Calculations on a P dopant on an Al site in 2H-aluminum nitride (net magnetization 1 μB (q = -3), 0 μB (q = -4)) with HISS (remark: one charge is never the lowest (negative U); an unsure charge correction) yield a total mass-weighted distortion ΔQ (-3/-4) of 1.48 amu^½ Å and a largest atomic displacement between the -3 and -4 charge states of 0.21 Å.